{"formula": "Cs2TeF4Br2", "sg": "I4/mmm", "xc": "HSE", "remark": "doubtful", "mean electron effective mass [m_e]": 0.78}
{"formula": "NaKSeO4", "sg": "I-4", "xc": "GGA-PBEsol", "mean electron effective mass [m_e]": 0.65}